{"compound": "Rh2Al9", "space_group": "P21/c", "method": "optB88-vdW//rev-vdW-DF2", "remark": "not checked against measurements", "Gibbs formation energy at 200 °C, harmonic phonons [eV/atom]": -0.512, "Gibbs formation energy at 300 °C, harmonic phonons [eV/atom]": -0.510, "Gibbs formation energy at 400 °C, harmonic phonons [eV/atom]": -0.508}
{"compound": "Ni3Si", "space_group": "Pm-3m", "method": "RPBE//rev-vdW-DF2", "remark": "not checked against measurements", "Gibbs formation energy at 200 °C, harmonic phonons [eV/atom]": -0.436, "Gibbs formation energy at 300 °C, harmonic phonons [eV/atom]": -0.437, "Gibbs formation energy at 400 °C, harmonic phonons [eV/atom]": -0.438}